Computed values

r2SCAN predicts that O on As's site with added H near the interface of Al2O3 on As-terminated In0.5Ga0.5As(001) (4.4 Å into the In0.5Ga0.5As from interface 1, the upper As-terminated (001) face of In0.5Ga0.5As against Al2O3) (remark: one site in one model; not checked against measurements) has a binding energy (positive if bound) relative to interstitial H 9.1 Å into the In0.5Ga0.5As (Fermi level at the VBM of In0.5Ga0.5As) of 1.03 eV, a binding energy (positive if bound) relative to interstitial H 9.1 Å into the In0.5Ga0.5As (Fermi level at mid-gap of In0.5Ga0.5As) of 1.22 eV and a binding energy (positive if bound) relative to interstitial H 9.1 Å into the In0.5Ga0.5As (Fermi level at the CBM of In0.5Ga0.5As) of 1.41 eV.